At the r2SCAN level, the (0 0 1) face of orthorhombic KMnO4 (potassium permanganate) (space group Pnma, No. 62) (3.7 Å film) shows an electron affinity of 5.37 eV.

According to r2SCAN, the (11-20) surface of BaRhBiO6 (space group P312) (10.8 Å film) has an electron affinity of 5.80 eV.

According to LDA, a free-standing 2D crystal of ZrHf<sub>4</sub>S<sub>4</sub>Se<sub>6</sub> (space group No. 8) (1 layer) has an electron affinity of 5.36 eV.

At the PBEsol level, the (100) surface of MgZn4Se5 (space group I-4) (13.5 Å film) shows an electron affinity of 4.53 eV.

At the r2SCAN+D3(BJ)-ATM level, the (110) surface of La3AgO6 (space group P2/m) (9.5 Å film) shows an electron affinity of 4.15 eV.

According to HISS, a sheet of CaMnCl4 has an electron affinity of 2.49 eV.

At the HSE06 level, the (100) Zn<sub>2</sub>HgTe<sub>3</sub> surface (space group No. 119) (8.8 Å film) shows an electron affinity of 3.55 eV.

At the PBEsol level, the (010) SmSeO<sub>3</sub>Cl surface (space group No. 62) (7.1 Å film) shows an electron affinity of 6.37 eV.

At the r2SCAN+rVV10 level, the (010) surface of Ca2CoTeO6 (space group P21/c) (11.2 Å film) shows an electron affinity of 4.71 eV.

According to rev-vdW-DF2, the (001) surface of pyrite-type GeN2 (space group Pa-3) (7.0 Å film) has an electron affinity of 4.56 eV.

According to r2SCAN, the (010) Pb<sub>3</sub>S<sub>2</sub>Te surface (space group No. 15) (13.0 Å film) has an electron affinity of 3.66 eV.

At the HISS level, a free-standing 2D crystal of Pt<sub>3</sub>MnO<sub>8</sub> shows an electron affinity of 5.51 eV.